Relaxed structures from a DFT study of these cases, among others:
- the reaction N(surface) + 3 HF(g) → 3 F(surface) + NH3(g) on AlN(10-10), with one F on each top Al and one H on each top N, after replacing 1.1 N per nm² by 3 F each
- the reaction N(surface) + 3/2 F2(g) → 3 F(surface) + 1/2 N2(g) on AlN(10-10), with one F on each top Al and one H on each top N, after replacing 1.1 N per nm² by 3 F each
- the removal of one surface atom as AlF3(g) on AlN(10-10), with one F on each top Al and one H on each top N, after replacing 1.1 N per nm² by 3 F each
- the reaction N(surface) + 3 HF(g) → 3 F(surface) + NH3(g) on AlN(10-10), with one F on each top Al and one H on each top N, after replacing 2.2 N per nm² by 3 F each
- the reaction N(surface) + 3/2 F2(g) → 3 F(surface) + 1/2 N2(g) on AlN(10-10), with one F on each top Al and one H on each top N, after replacing 2.2 N per nm² by 3 F each
- the removal of one surface atom as AlF3(g) on AlN(10-10), with one F on each top Al and one H on each top N, after replacing 2.2 N per nm² by 3 F each
- the reaction N(surface) + 3 HF(g) → 3 F(surface) + NH3(g) on AlN(10-10), with one F on each top Al and one H on each top N, after replacing 3.2 N per nm² by 3 F each
- the reaction N(surface) + 3/2 F2(g) → 3 F(surface) + 1/2 N2(g) on AlN(10-10), with one F on each top Al and one H on each top N, after replacing 3.2 N per nm² by 3 F each

They can include metastable forms and reference structures, such as a clean host or a free molecule. Learned potentials proposed many of the starting structures, and made any amorphous part.

The surface at one coverage (Al48F15H12N47), relaxed in r2SCAN+rVV10 with the first 60 atoms held:
122
Lattice="10.556 0 0 -4.6852 8.7729 0 0 0 32" pbc="T T F"
F 1.662 0.183 2
F 4.399 1.645 2
F 7.137 3.107 2
F -0.681 4.57 2
F 2.057 6.031 2
F 4.794 7.494 2
H 8.136 1.237 2.637
H 0.318 2.699 2.636
H 3.056 4.161 2.636
H 5.794 5.623 2.637
H -2.025 7.085 2.637
H 0.713 8.548 2.637
Al 1.38 0.71 3.552
N 8.307 0.917 3.597
Al 4.118 2.172 3.552
N 0.489 2.379 3.597
Al 6.856 3.635 3.552
N 3.227 3.841 3.597
Al -0.963 5.097 3.552
N 5.964 5.304 3.597
Al 1.775 6.559 3.552
N -1.854 6.766 3.597
Al 4.513 8.021 3.552
N 0.884 8.228 3.597
Al 6.636 0.751 4.45
N 3.015 0.944 4.467
Al -1.182 2.213 4.45
N 5.753 2.406 4.467
Al 1.556 3.675 4.45
N -2.065 3.868 4.467
Al 4.294 5.137 4.45
N 0.672 5.33 4.467
Al -3.524 6.599 4.45
N 3.41 6.792 4.467
Al -0.787 8.061 4.45
N -4.408 8.254 4.467
N 6.924 0.213 6.236
N -0.894 1.675 6.236
N 1.843 3.137 6.236
N 4.581 4.599 6.236
N -3.237 6.062 6.236
N -0.499 7.524 6.236
Al 0 0 6.25
Al 2.738 1.462 6.25
Al 5.476 2.924 6.25
Al -2.342 4.386 6.25
Al 0.395 5.848 6.25
Al 3.133 7.311 6.25
Al 5.278 0.001 7.14
Al 8.015 1.463 7.14
Al 0.197 2.925 7.14
Al 2.935 4.387 7.14
Al 5.673 5.849 7.14
Al -2.145 7.311 7.14
N 1.646 0.213 7.15
N 4.383 1.675 7.15
N 7.121 3.137 7.151
N -0.697 4.6 7.151
N 2.041 6.062 7.15
N 4.779 7.524 7.15
Al 1.367 0.73 8.942
N 8.298 0.945 8.935
Al 4.111 2.195 8.943
N 0.474 2.409 8.937
Al 6.834 3.658 8.948
N 3.212 3.868 8.926
Al -0.987 5.116 8.936
N 5.957 5.338 8.912
Al 1.765 6.583 8.932
N -1.871 6.793 8.936
Al 4.506 8.041 8.936
N 0.867 8.251 8.931
Al 6.645 0.731 9.83
N 3.01 0.944 9.846
Al -1.172 2.199 9.838
N 5.756 2.393 9.84
Al 1.575 3.665 9.813
N 0.667 5.331 9.839
Al 7.038 6.568 9.84
N 3.408 6.791 9.828
Al -0.781 8.048 9.827
N -2.07 3.875 9.863
Al 4.316 5.103 9.856
N 6.147 8.252 9.854
Al -0.01 0.028 11.634
N 6.931 0.182 11.613
Al 2.747 1.47 11.636
N -0.885 1.687 11.627
Al 5.434 2.985 11.63
N 1.802 3.103 11.602
N 4.672 4.624 11.562
Al 0.321 5.871 11.584
N -3.227 6.074 11.649
Al 3.15 7.33 11.586
N -0.502 7.526 11.619
Al 8.189 4.402 11.656
H 2.436 3.765 12.073
F 1.948 6.176 12.249
N 1.656 0.192 12.493
Al 8.025 1.426 12.526
N 4.4 1.642 12.464
N 7.14 3.09 12.496
N -0.664 4.591 12.508
Al 5.636 5.835 12.451
Al -2.135 7.304 12.55
N 4.769 7.507 12.485
Al 0.608 8.763 12.538
Al 0.198 2.91 12.574
H 4.312 1.972 13.434
H 4.582 7.836 13.439
H 1.49 0.523 13.45
H 6.944 3.298 13.48
H -0.83 4.936 13.462
F 8.351 0.909 14.073
F 0.546 2.388 14.111
F -1.912 6.743 14.101
F 0.87 8.208 14.072
F 5.811 5.468 14.171
F 3.21 4.939 14.389
F 5.127 3.028 14.816
Al 4.614 4.575 15.202
F 4.821 5.106 16.73

The surface at one coverage (Al48F15H12N47), relaxed in r2SCAN+rVV10 with the first 60 atoms held:
122
Lattice="10.556 0 0 -4.6852 8.7729 0 0 0 32" pbc="T T F"
F 1.662 0.183 2
F 4.399 1.645 2
F 7.137 3.107 2
F -0.681 4.57 2
F 2.057 6.031 2
F 4.794 7.494 2
H 8.136 1.237 2.637
H 0.318 2.699 2.636
H 3.056 4.161 2.636
H 5.794 5.623 2.637
H -2.025 7.085 2.637
H 0.713 8.548 2.637
Al 1.38 0.71 3.552
N 8.307 0.917 3.597
Al 4.118 2.172 3.552
N 0.489 2.379 3.597
Al 6.856 3.635 3.552
N 3.227 3.841 3.597
Al -0.963 5.097 3.552
N 5.964 5.304 3.597
Al 1.775 6.559 3.552
N -1.854 6.766 3.597
Al 4.513 8.021 3.552
N 0.884 8.228 3.597
Al 6.636 0.751 4.45
N 3.015 0.944 4.467
Al -1.182 2.213 4.45
N 5.753 2.406 4.467
Al 1.556 3.675 4.45
N -2.065 3.868 4.467
Al 4.294 5.137 4.45
N 0.672 5.33 4.467
Al -3.524 6.599 4.45
N 3.41 6.792 4.467
Al -0.787 8.061 4.45
N -4.408 8.254 4.467
N 6.924 0.213 6.236
N -0.894 1.675 6.236
N 1.843 3.137 6.236
N 4.581 4.599 6.236
N -3.237 6.062 6.236
N -0.499 7.524 6.236
Al 0 0 6.25
Al 2.738 1.462 6.25
Al 5.476 2.924 6.25
Al -2.342 4.386 6.25
Al 0.395 5.848 6.25
Al 3.133 7.311 6.25
Al 5.278 0.001 7.14
Al 8.015 1.463 7.14
Al 0.197 2.925 7.14
Al 2.935 4.387 7.14
Al 5.673 5.849 7.14
Al -2.145 7.311 7.14
N 1.646 0.213 7.15
N 4.383 1.675 7.15
N 7.121 3.137 7.151
N -0.697 4.6 7.151
N 2.041 6.062 7.15
N 4.779 7.524 7.15
Al 1.367 0.728 8.942
N 8.297 0.945 8.938
Al 4.112 2.198 8.942
N 0.474 2.407 8.936
Al 6.832 3.656 8.948
N 3.213 3.869 8.925
Al -0.991 5.115 8.933
N 5.955 5.336 8.914
Al 1.767 6.584 8.933
N -1.871 6.794 8.935
Al 4.508 8.043 8.936
N 0.868 8.252 8.933
Al 6.651 0.726 9.834
N 3.017 0.942 9.848
Al -1.172 2.198 9.843
Al 1.572 3.668 9.803
N 0.663 5.332 9.832
Al 7.034 6.571 9.846
N 3.407 6.799 9.828
Al -0.779 8.042 9.821
N -4.409 8.257 9.85
N 5.753 2.388 9.852
N 8.485 3.87 9.852
Al 4.314 5.112 9.861
Al -0.007 0.017 11.638
N 6.934 0.168 11.636
Al 2.737 1.476 11.627
N -0.888 1.679 11.636
Al 5.428 3.017 11.628
N 1.801 3.107 11.592
Al 8.176 4.41 11.641
N 4.64 4.639 11.571
Al 0.314 5.851 11.582
N -3.219 6.08 11.635
Al 3.188 7.311 11.602
N -0.486 7.527 11.628
H 2.449 3.778 12.03
F 1.952 6.164 12.222
Al 5.286 0.008 12.478
N 1.664 0.201 12.479
Al 8.023 1.444 12.533
N 4.399 1.655 12.495
N 7.127 3.095 12.476
N -0.689 4.577 12.48
Al 5.648 5.798 12.535
Al -2.149 7.303 12.545
N 4.802 7.502 12.486
Al 0.193 2.915 12.57
H 1.491 0.519 13.44
H 6.965 3.416 13.438
H -0.777 4.92 13.447
H 4.234 1.974 13.454
H 4.579 7.76 13.455
F 8.222 0.974 14.115
F 0.566 2.384 14.1
F 6.032 5.291 14.081
F -1.793 6.92 14.122
F 0.848 8.28 14.134
F 0.728 5.639 14.597
F 3.089 6.922 14.573
Al 1.54 6.97 15.188
F 1.29 7.454 16.726

The surface at one coverage (Al48F18H12N46), relaxed in r2SCAN+rVV10 with the first 60 atoms held:
124
Lattice="10.556 0 0 -4.6852 8.7729 0 0 0 32" pbc="T T F"
F 1.662 0.183 2
F 4.399 1.645 2
F 7.137 3.107 2
F -0.681 4.57 2
F 2.057 6.031 2
F 4.794 7.494 2
H 8.136 1.237 2.637
H 0.318 2.699 2.636
H 3.056 4.161 2.636
H 5.794 5.623 2.637
H -2.025 7.085 2.637
H 0.713 8.548 2.637
Al 1.38 0.71 3.552
N 8.307 0.917 3.597
Al 4.118 2.172 3.552
N 0.489 2.379 3.597
Al 6.856 3.635 3.552
N 3.227 3.841 3.597
Al -0.963 5.097 3.552
N 5.964 5.304 3.597
Al 1.775 6.559 3.552
N -1.854 6.766 3.597
Al 4.513 8.021 3.552
N 0.884 8.228 3.597
Al 6.636 0.751 4.45
N 3.015 0.944 4.467
Al -1.182 2.213 4.45
N 5.753 2.406 4.467
Al 1.556 3.675 4.45
N -2.065 3.868 4.467
Al 4.294 5.137 4.45
N 0.672 5.33 4.467
Al -3.524 6.599 4.45
N 3.41 6.792 4.467
Al -0.787 8.061 4.45
N -4.408 8.254 4.467
N 6.924 0.213 6.236
N -0.894 1.675 6.236
N 1.843 3.137 6.236
N 4.581 4.599 6.236
N -3.237 6.062 6.236
N -0.499 7.524 6.236
Al 0 0 6.25
Al 2.738 1.462 6.25
Al 5.476 2.924 6.25
Al -2.342 4.386 6.25
Al 0.395 5.848 6.25
Al 3.133 7.311 6.25
Al 5.278 0.001 7.14
Al 8.015 1.463 7.14
Al 0.197 2.925 7.14
Al 2.935 4.387 7.14
Al 5.673 5.849 7.14
Al -2.145 7.311 7.14
N 1.646 0.213 7.15
N 4.383 1.675 7.15
N 7.121 3.137 7.151
N -0.697 4.6 7.151
N 2.041 6.062 7.15
N 4.779 7.524 7.15
Al 1.39 0.713 8.936
N 8.292 0.931 8.928
Al 4.12 2.198 8.946
N 0.482 2.397 8.924
Al 6.823 3.661 8.94
N 3.221 3.876 8.947
Al -0.976 5.139 8.935
N 5.943 5.333 8.947
Al 1.776 6.605 8.948
N -1.88 6.794 8.939
Al 4.499 8.017 8.945
N 0.844 8.254 8.915
Al 9.363 2.208 9.713
Al 1.554 3.699 9.71
N 5.739 2.436 9.849
N -2.046 3.849 9.808
N 3.419 6.781 9.842
N -4.394 8.254 9.836
Al 6.619 0.737 9.862
N 3.015 0.955 9.853
Al 4.319 5.12 9.934
N 0.678 5.33 9.852
Al 7.043 6.55 9.88
Al -0.782 8.032 9.87
F 1.862 2.982 11.331
F -0.735 1.6 11.359
N 6.82 0.167 11.546
Al 2.803 1.424 11.644
Al 8.211 4.376 11.588
Al 0.362 5.906 11.644
Al 3.082 7.418 11.607
Al -4.648 8.735 11.601
Al 5.511 2.964 11.679
N 4.613 4.628 11.733
N 7.307 6.007 11.656
N -0.603 7.529 11.669
H 7.606 2.079 12.211
N 7.247 3.018 12.43
H -0.217 3.667 12.375
N 4.76 7.601 12.434
N 1.643 0.272 12.502
N 4.413 1.667 12.493
N -0.678 4.575 12.462
N 2.022 6.079 12.49
Al 0.626 8.76 12.522
Al -2.255 7.239 12.71
Al 5.72 5.92 12.873
Al 3.241 4.777 13.009
H 1.416 0.593 13.447
H 1.772 6.494 13.403
H 4.555 7.955 13.372
H 4.23 1.953 13.458
F 2.647 3.379 13.713
F 6.845 6.945 13.933
F 6.134 4.529 14.014
F -1.289 6.52 14.049
F 4.165 5.741 14.121
F 0.853 8.224 14.09
F -1.354 2.892 14.319
Al 7.382 3.263 14.314
Al -0.84 4.748 14.351
F 6.629 2.126 15.228
F -2.39 4.672 15.211
F 0.576 4.854 15.174

The surface at one coverage (Al48F18H12N46), relaxed in r2SCAN+rVV10 with the first 60 atoms held:
124
Lattice="10.556 0 0 -4.6852 8.7729 0 0 0 32" pbc="T T F"
F 1.662 0.183 2
F 4.399 1.645 2
F 7.137 3.107 2
F -0.681 4.57 2
F 2.057 6.031 2
F 4.794 7.494 2
H 8.136 1.237 2.637
H 0.318 2.699 2.636
H 3.056 4.161 2.636
H 5.794 5.623 2.637
H -2.025 7.085 2.637
H 0.713 8.548 2.637
Al 1.38 0.71 3.552
N 8.307 0.917 3.597
Al 4.118 2.172 3.552
N 0.489 2.379 3.597
Al 6.856 3.635 3.552
N 3.227 3.841 3.597
Al -0.963 5.097 3.552
N 5.964 5.304 3.597
Al 1.775 6.559 3.552
N -1.854 6.766 3.597
Al 4.513 8.021 3.552
N 0.884 8.228 3.597
Al 6.636 0.751 4.45
N 3.015 0.944 4.467
Al -1.182 2.213 4.45
N 5.753 2.406 4.467
Al 1.556 3.675 4.45
N -2.065 3.868 4.467
Al 4.294 5.137 4.45
N 0.672 5.33 4.467
Al -3.524 6.599 4.45
N 3.41 6.792 4.467
Al -0.787 8.061 4.45
N -4.408 8.254 4.467
N 6.924 0.213 6.236
N -0.894 1.675 6.236
N 1.843 3.137 6.236
N 4.581 4.599 6.236
N -3.237 6.062 6.236
N -0.499 7.524 6.236
Al 0 0 6.25
Al 2.738 1.462 6.25
Al 5.476 2.924 6.25
Al -2.342 4.386 6.25
Al 0.395 5.848 6.25
Al 3.133 7.311 6.25
Al 5.278 0.001 7.14
Al 8.015 1.463 7.14
Al 0.197 2.925 7.14
Al 2.935 4.387 7.14
Al 5.673 5.849 7.14
Al -2.145 7.311 7.14
N 1.646 0.213 7.15
N 4.383 1.675 7.15
N 7.121 3.137 7.151
N -0.697 4.6 7.151
N 2.041 6.062 7.15
N 4.779 7.524 7.15
Al 1.358 0.718 8.938
Al 4.121 2.176 8.938
N 0.453 2.392 8.947
Al 6.857 3.653 8.943
N 3.217 3.862 8.923
Al -0.993 5.117 8.934
N 5.964 5.339 8.932
Al 1.757 6.605 8.927
N -1.857 6.801 8.932
Al 4.501 8.066 8.931
N 0.868 8.263 8.938
N 8.286 0.954 8.954
Al 1.547 3.675 9.693
N 3.004 0.937 9.83
N 5.759 2.4 9.816
Al 4.303 5.149 9.788
N 0.681 5.309 9.826
N 3.402 6.809 9.812
N 6.134 8.268 9.845
Al 6.647 0.724 9.899
Al 9.361 2.178 9.931
N -2.054 3.871 9.85
Al -3.497 6.601 9.86
Al -0.759 8.033 9.873
F 1.883 3.02 11.332
N 4.655 4.629 11.538
Al 10.513 0.007 11.645
Al 2.725 1.4 11.605
Al 5.472 2.944 11.579
Al -2.346 4.458 11.622
Al 0.36 5.861 11.582
N -3.175 6.122 11.627
Al 3.137 7.384 11.574
N -0.43 7.514 11.643
N 6.889 0.195 11.694
N 9.584 1.629 11.738
H 3.807 4.557 12.101
F 2.069 6.017 12.128
N 4.315 1.767 12.395
N 7.108 3.179 12.427
N 4.791 7.408 12.422
N 1.622 0.187 12.473
N -0.631 4.582 12.494
Al 5.767 5.819 12.515
Al -1.998 7.382 12.741
Al 5.231 0.056 12.827
Al 7.831 1.451 12.87
Al -0.309 2.821 13.006
H 1.522 0.598 13.405
H 4.147 2.091 13.352
H 6.876 3.553 13.357
H -0.898 5.042 13.382
H 4.654 7.647 13.404
F 1.153 2.579 13.778
F -0.88 8.507 13.909
F 6.267 1.186 13.974
F 5.848 5.182 14.048
F 1.382 7.544 13.973
F 8.961 2.49 14.128
F -2.079 6.322 14.059
F 8.367 0.191 14.217
F 3.488 6.573 15.196
Al 2.586 7.957 15.176
F 2.029 8.632 16.549

The surface at one coverage (Al48F18H12N46), relaxed in r2SCAN+rVV10 with the first 60 atoms held:
124
Lattice="10.556 0 0 -4.6852 8.7729 0 0 0 32" pbc="T T F"
F 1.662 0.183 2
F 4.399 1.645 2
F 7.137 3.107 2
F -0.681 4.57 2
F 2.057 6.031 2
F 4.794 7.494 2
H 8.136 1.237 2.637
H 0.318 2.699 2.636
H 3.056 4.161 2.636
H 5.794 5.623 2.637
H -2.025 7.085 2.637
H 0.713 8.548 2.637
Al 1.38 0.71 3.552
N 8.307 0.917 3.597
Al 4.118 2.172 3.552
N 0.489 2.379 3.597
Al 6.856 3.635 3.552
N 3.227 3.841 3.597
Al -0.963 5.097 3.552
N 5.964 5.304 3.597
Al 1.775 6.559 3.552
N -1.854 6.766 3.597
Al 4.513 8.021 3.552
N 0.884 8.228 3.597
Al 6.636 0.751 4.45
N 3.015 0.944 4.467
Al -1.182 2.213 4.45
N 5.753 2.406 4.467
Al 1.556 3.675 4.45
N -2.065 3.868 4.467
Al 4.294 5.137 4.45
N 0.672 5.33 4.467
Al -3.524 6.599 4.45
N 3.41 6.792 4.467
Al -0.787 8.061 4.45
N -4.408 8.254 4.467
N 6.924 0.213 6.236
N -0.894 1.675 6.236
N 1.843 3.137 6.236
N 4.581 4.599 6.236
N -3.237 6.062 6.236
N -0.499 7.524 6.236
Al 0 0 6.25
Al 2.738 1.462 6.25
Al 5.476 2.924 6.25
Al -2.342 4.386 6.25
Al 0.395 5.848 6.25
Al 3.133 7.311 6.25
Al 5.278 0.001 7.14
Al 8.015 1.463 7.14
Al 0.197 2.925 7.14
Al 2.935 4.387 7.14
Al 5.673 5.849 7.14
Al -2.145 7.311 7.14
N 1.646 0.213 7.15
N 4.383 1.675 7.15
N 7.121 3.137 7.151
N -0.697 4.6 7.151
N 2.041 6.062 7.15
N 4.779 7.524 7.15
Al 1.386 0.731 8.945
N 8.303 0.944 8.936
Al 4.09 2.194 8.932
N 0.485 2.412 8.939
Al 6.829 3.669 8.926
N 3.219 3.873 8.931
Al -0.971 5.131 8.942
N 5.945 5.335 8.934
Al 1.762 6.57 8.943
N -1.885 6.793 8.946
Al 4.506 8.026 8.944
N 0.869 8.25 8.93
Al -1.178 2.237 9.741
Al 6.638 0.74 9.795
N 5.748 2.401 9.804
Al 1.576 3.692 9.84
N 8.478 3.865 9.827
N 0.662 5.342 9.836
N 3.412 6.778 9.829
Al -0.774 8.032 9.849
N -4.402 8.262 9.84
N 3.022 0.941 9.857
Al 4.315 5.106 9.88
Al 7.021 6.566 9.869
F -0.813 1.541 11.364
N 6.875 0.15 11.563
Al 5.436 2.946 11.559
N 1.984 3.202 11.588
Al -2.324 4.455 11.612
Al 3.108 7.275 11.609
N -0.502 7.51 11.637
Al -4.639 8.725 11.624
Al 2.768 1.513 11.657
N 4.648 4.592 11.653
Al 0.348 5.775 11.68
N 7.247 6.07 11.679
H 7.452 0.812 12.085
H 1.098 3.136 12.102
F 7.142 3.082 12.111
N 4.732 7.599 12.434
N 1.68 0.21 12.498
N 4.484 1.631 12.455
N -0.79 4.615 12.477
N 2.032 6.022 12.477
Al -2.128 7.262 12.507
Al 0.596 8.722 12.543
Al 3.076 4.444 12.805
Al 5.586 5.861 12.839
H 1.467 0.533 13.448
H 4.256 1.988 13.394
H 1.849 6.358 13.431
H 4.538 7.923 13.385
F 6.628 4.631 13.948
F 4.193 5.464 13.949
F 3.034 3.228 13.998
F -0.32 2.287 14.105
Al -0.417 3.967 14.117
F 0.917 8.268 14.11
F -1.845 6.788 14.197
F 6.345 6.867 14.294
F 0.908 4.735 14.768
Al -3.045 5.71 15.065
F -1.768 4.443 15.173
F 7.215 5.951 16.65

The surface at one coverage (Al48F21H12N45), relaxed in r2SCAN+rVV10 with the first 60 atoms held:
126
Lattice="10.556 0 0 -4.6852 8.7729 0 0 0 32" pbc="T T F"
F 1.662 0.183 2
F 4.399 1.645 2
F 7.137 3.107 2
F -0.681 4.57 2
F 2.057 6.031 2
F 4.794 7.494 2
H 8.136 1.237 2.637
H 0.318 2.699 2.636
H 3.056 4.161 2.636
H 5.794 5.623 2.637
H -2.025 7.085 2.637
H 0.713 8.548 2.637
Al 1.38 0.71 3.552
N 8.307 0.917 3.597
Al 4.118 2.172 3.552
N 0.489 2.379 3.597
Al 6.856 3.635 3.552
N 3.227 3.841 3.597
Al -0.963 5.097 3.552
N 5.964 5.304 3.597
Al 1.775 6.559 3.552
N -1.854 6.766 3.597
Al 4.513 8.021 3.552
N 0.884 8.228 3.597
Al 6.636 0.751 4.45
N 3.015 0.944 4.467
Al -1.182 2.213 4.45
N 5.753 2.406 4.467
Al 1.556 3.675 4.45
N -2.065 3.868 4.467
Al 4.294 5.137 4.45
N 0.672 5.33 4.467
Al -3.524 6.599 4.45
N 3.41 6.792 4.467
Al -0.787 8.061 4.45
N -4.408 8.254 4.467
N 6.924 0.213 6.236
N -0.894 1.675 6.236
N 1.843 3.137 6.236
N 4.581 4.599 6.236
N -3.237 6.062 6.236
N -0.499 7.524 6.236
Al 0 0 6.25
Al 2.738 1.462 6.25
Al 5.476 2.924 6.25
Al -2.342 4.386 6.25
Al 0.395 5.848 6.25
Al 3.133 7.311 6.25
Al 5.278 0.001 7.14
Al 8.015 1.463 7.14
Al 0.197 2.925 7.14
Al 2.935 4.387 7.14
Al 5.673 5.849 7.14
Al -2.145 7.311 7.14
N 1.646 0.213 7.15
N 4.383 1.675 7.15
N 7.121 3.137 7.151
N -0.697 4.6 7.151
N 2.041 6.062 7.15
N 4.779 7.524 7.15
Al 1.367 0.732 8.942
N 8.299 0.95 8.917
Al 4.092 2.195 8.936
Al 6.844 3.656 8.929
N 3.214 3.872 8.921
Al -0.985 5.116 8.942
N 5.958 5.333 8.923
Al 1.752 6.576 8.93
N -1.859 6.8 8.918
Al 4.494 8.047 8.939
N 0.857 8.249 8.938
N 0.487 2.415 8.96
Al 6.646 0.727 9.838
Al 9.387 2.187 9.837
N 5.742 2.404 9.821
Al 4.311 5.124 9.799
Al -3.507 6.58 9.849
N 3.399 6.778 9.83
Al -0.784 8.037 9.847
N 6.139 8.262 9.848
N 3.012 0.94 9.871
Al 1.592 3.658 9.899
N 8.489 3.85 9.851
N 0.663 5.328 9.851
N 6.98 0.247 11.554
Al 2.644 1.554 11.613
Al 5.501 2.924 11.577
N 2.009 3.234 11.65
Al 8.098 4.446 11.594
N 4.609 4.571 11.586
Al 0.407 5.83 11.613
N -3.144 6.096 11.556
Al 3.01 7.387 11.56
Al -4.654 8.764 11.632
N 9.625 1.605 11.656
N -0.542 7.451 11.678
H 5.277 5.226 12.015
H -0.315 2.278 12.127
H 0.113 8.125 12.094
F 4.689 7.593 12.222
F 4.326 1.779 12.322
F -0.772 4.665 12.298
N 1.679 0.221 12.493
Al 7.935 1.423 12.51
N 7.114 3.102 12.46
N 2.031 6.074 12.487
Al -2.232 7.28 12.542
Al 2.996 4.461 12.551
H 1.414 0.493 13.447
H 7.049 3.447 13.43
H 1.915 6.448 13.433
F 8.03 0.927 14.149
F 3.707 4.544 14.152
F -2.212 6.801 14.192
F 5.83 6.156 14.27
F 10.384 0.244 14.499
F 3.495 7.224 14.611
F 7.935 4.326 14.663
Al 7.193 5.672 15.35
Al 4.315 8.649 15.417
Al 4.357 5.78 15.521
F 5.738 4.801 16.101
F 4.993 7.268 16.359
F 3.07 5.359 16.464
F 8.401 0.78 16.645
F -2.788 6.462 16.661

The surface at one coverage (Al48F21H12N45), relaxed in r2SCAN+rVV10 with the first 60 atoms held:
126
Lattice="10.556 0 0 -4.6852 8.7729 0 0 0 32" pbc="T T F"
F 1.662 0.183 2
F 4.399 1.645 2
F 7.137 3.107 2
F -0.681 4.57 2
F 2.057 6.031 2
F 4.794 7.494 2
H 8.136 1.237 2.637
H 0.318 2.699 2.636
H 3.056 4.161 2.636
H 5.794 5.623 2.637
H -2.025 7.085 2.637
H 0.713 8.548 2.637
Al 1.38 0.71 3.552
N 8.307 0.917 3.597
Al 4.118 2.172 3.552
N 0.489 2.379 3.597
Al 6.856 3.635 3.552
N 3.227 3.841 3.597
Al -0.963 5.097 3.552
N 5.964 5.304 3.597
Al 1.775 6.559 3.552
N -1.854 6.766 3.597
Al 4.513 8.021 3.552
N 0.884 8.228 3.597
Al 6.636 0.751 4.45
N 3.015 0.944 4.467
Al -1.182 2.213 4.45
N 5.753 2.406 4.467
Al 1.556 3.675 4.45
N -2.065 3.868 4.467
Al 4.294 5.137 4.45
N 0.672 5.33 4.467
Al -3.524 6.599 4.45
N 3.41 6.792 4.467
Al -0.787 8.061 4.45
N -4.408 8.254 4.467
N 6.924 0.213 6.236
N -0.894 1.675 6.236
N 1.843 3.137 6.236
N 4.581 4.599 6.236
N -3.237 6.062 6.236
N -0.499 7.524 6.236
Al 0 0 6.25
Al 2.738 1.462 6.25
Al 5.476 2.924 6.25
Al -2.342 4.386 6.25
Al 0.395 5.848 6.25
Al 3.133 7.311 6.25
Al 5.278 0.001 7.14
Al 8.015 1.463 7.14
Al 0.197 2.925 7.14
Al 2.935 4.387 7.14
Al 5.673 5.849 7.14
Al -2.145 7.311 7.14
N 1.646 0.213 7.15
N 4.383 1.675 7.15
N 7.121 3.137 7.151
N -0.697 4.6 7.151
N 2.041 6.062 7.15
N 4.779 7.524 7.15
Al 1.393 0.704 8.945
N 8.277 0.934 8.931
Al 4.11 2.187 8.938
N 0.48 2.392 8.93
Al 6.819 3.681 8.926
N 3.235 3.877 8.943
Al -0.976 5.144 8.928
N 5.943 5.35 8.95
Al 1.772 6.593 8.944
N -1.876 6.799 8.939
Al 4.497 8.022 8.947
N 0.856 8.251 8.936
Al 9.35 2.222 9.707
Al 1.565 3.691 9.703
Al 6.607 0.744 9.841
N 5.741 2.431 9.827
N 8.488 3.864 9.794
N 0.689 5.313 9.817
N -4.412 8.262 9.832
N 3.029 0.939 9.851
Al 4.325 5.134 9.93
Al -3.507 6.58 9.898
N 3.404 6.794 9.857
Al -0.771 8.004 9.91
F 9.696 1.568 11.338
F 1.928 3.016 11.323
N 6.763 0.164 11.593
Al 2.802 1.42 11.645
Al 5.448 2.958 11.606
Al -2.315 4.481 11.557
Al 0.382 5.81 11.637
Al 3.069 7.358 11.64
Al -4.664 8.754 11.606
N 4.668 4.633 11.726
N -3.22 6.075 11.673
N -0.534 7.433 11.669
F 7.181 3.117 12.091
H -0.205 3.488 12.078
H 7.283 0.808 12.193
N -0.639 4.377 12.311
N 1.597 0.323 12.446
N 4.732 7.618 12.445
N 4.452 1.665 12.473
N 2.06 5.993 12.467
Al 0.426 8.654 12.796
Al 5.798 5.989 12.869
Al -2.151 7.3 12.92
Al 3.309 4.753 13.027
H 1.4 0.685 13.386
H 4.198 2.001 13.406
H 1.782 6.393 13.382
H 4.554 7.972 13.391
F 2.795 3.345 13.754
F 6.519 4.61 13.93
F -1.082 8.383 13.943
F -1.52 5.934 13.975
F -3.724 7.057 13.969
F 1.46 8.146 14.03
F 4.352 5.639 14.118
F -0.202 2.615 14.152
Al -0.559 4.289 14.229
F 6.571 2.136 14.675
F 0.764 5.068 14.874
Al 6.896 3.626 15.317
F -1.956 3.927 15.355
F 6.163 4.137 16.677
